Simulation summary

| formula | space group | theory | result |
|---|---|---|---|
| orthorhombic magnesium cadmium zinc oxide (MgCdZn2O4) | Amm2, orthorhombic | DFT-PBEsol | volume per atom 13 Å3/atom |
| GdY2Fe9 | R3m | DFT-PBE | ρ_calc 7.620 g/cc; mean nearest-neighbour distance 2.583 Å; a-axis lattice constant 5.093 Å; c-axis length 24.38 Å; average distance from Y to its 16 nearest neighbors 3.086 Å; average distance from Gd to its 16 nearest neighbors 3.057 Å |